Calculated properties

optB88-vdW run on LiAgZnSiSe4 (I-4) finished: CBM effective mass = 0.18 m_0
DFT-PBEsol run on Na2AgTlBr5Cl (P1) (remark: doubtful: the gap is so narrow that the bands may be inverted) finished: CBM effective mass = 0.41 m_0
TPSS run on K2HgSiSSe3 (Cm) finished: CBM effective mass = 0.22 m_0
SOGGA11 run on SrCaPb2O6 (Pmc2_1) finished: CBM effective mass = 0.56 m_0
rVV10 run on H2InIBr4 (P1) finished: CBM effective mass = 0.50 m_0
DFT-PBEsol run on KYSeS (C2/m) (remark: doubtful: it relaxed to a cell whose proportions differ from the given one's by over 8%) finished: CBM effective mass = 0.65 m_0
LAK run on ZnMoO4 (I4_1/a) finished: CBM effective mass = 1.11 m_0
DFT-r2SCAN run on SrCa2Se3 (P-3m1) finished: CBM effective mass = 0.40 m_0
AM05 run on CsTlIn2Cl4 (P2/m) (remark: doubtful) finished: CBM effective mass = 0.45 m_0
r²SCAN+D3(BJ) run on InSb3STeSe4 (Cm) finished: CBM effective mass = 0.30 m_0
DFT-r2SCAN run on BaSc2S2Se2 (Cccm) finished: CBM effective mass = 0.96 m_0
DFT-PBEsol run on Ga4P2AsSb (P-42m) (remark: doubtful: the gap is so narrow that the bands may be inverted) finished: CBM effective mass = 0.04 m_0
DFT-PBEsol run on Fr2AsCl5 (I4mm) finished: CBM effective mass = 1.70 m_0
DFT-r2SCAN run on Na4Ba3SrAs4 (P-43m) finished: CBM effective mass = 0.22 m_0
DFT-r2SCAN run on BaSrHf2O6 (Imm2) finished: CBM effective mass = 0.60 m_0
DFT-PBEsol run on BeZn2CdSe4 (P-42m) finished: CBM effective mass = 0.12 m_0